Calculated properties

* Ag_i in amorphous TiB2, relaxation started from the biggest holes in the network, averaged over sites: PBEsol on r2SCAN geometries (remark: the same calculation in r2SCAN missed its lab check; a learned potential made the glass; the glass settled further at some sites; other atoms move most in some hops; single hops understate the barrier to diffusion) barrier of the easiest single hop 2.86 eV, solution energy at the easiest hop's saddle (against bulk Ag) 3.89 eV
* an extra Zr atom in amorphous TiB2, relaxed from the largest voids, mean over sites: PBEsol on r2SCAN geometries (remark: the same calculation in r2SCAN missed its lab check; a learned potential made the glass; single hops understate the barrier to diffusion) barrier of the easiest single hop 3.37 eV
* P_i in amorphous W2C, relaxation started from the biggest holes in the network, averaged over sites: RPBE on r2SCAN geometries (remark: the same calculation in r2SCAN missed its lab check; a learned potential made the glass; the glass settled further at some sites; single hops understate the barrier to diffusion) barrier of the easiest single hop 1.57 eV
* Ga_i in amorphous Ta50Si20N30, relaxation started from the biggest holes in the network, averaged over sites: DFT (r2SCAN) (remark: this method missed its lab check; a learned potential made the glass; single hops understate the barrier to diffusion) barrier of the easiest single hop 1.27 eV, solution energy at the easiest hop's saddle (against bulk Ga) 2.13 eV
* an extra La atom in amorphous Ru72B28, relaxed from the largest voids, mean over sites: RPBE on r2SCAN geometries (remark: the same calculation in r2SCAN missed its lab check; a learned potential made the glass; some hops end in hardly any well; other atoms move most in some hops; single hops understate the barrier to diffusion) barrier of the easiest single hop 2.59 eV
* K_i in amorphous TaC, relaxation started from the biggest holes in the network, averaged over sites: DFT (r2SCAN) (remark: this method missed its lab check; a learned potential made the glass; the glass settled further at some sites; other atoms move most in some hops; single hops understate the barrier to diffusion) barrier of the easiest single hop 2.31 eV
* Pt_i in amorphous NbN, relaxation started from the biggest holes in the network, averaged over sites: DFT (r2SCAN) (remark: this method missed its lab check; a learned potential made the glass; other atoms move most in some hops; the glass settled further at some sites; some hops don't start from their lowest state; single hops understate the barrier to diffusion) barrier of the easiest single hop 1.71 eV, solution energy at the easiest hop's saddle (against bulk Pt) 2.35 eV
* an extra Li atom in amorphous W50Si20N30, relaxed from the largest voids, mean over sites: PBEsol on r2SCAN geometries (remark: the same calculation in r2SCAN missed its lab check; a learned potential made the glass; single hops understate the barrier to diffusion) barrier of the easiest single hop 1.62 eV, solution energy at the easiest hop's saddle (against bulk Li) 1.01 eV